orthorhombic WSnO4 (tungsten tin oxide) (space group Cmmm); DFT (r2SCAN); density of states within about 0.4 eV of the Fermi level: 0.463 states/eV per atom; shear modulus (Hill average): 95.39 GPa; Young's modulus (Hill average): 250.0 GPa; highest zone-centre vibration of the computed cell: 692.8 cm⁻¹; Poisson's ratio (Hill average): 0.310; longitudinal speed of sound in a polycrystal: 6.349 km/s
cubic intermetallic Rh3Ir (space group Pm-3m), +3% [001] uniaxial strain; DFT (PBEsol); volume: 13.8 Å³ per atom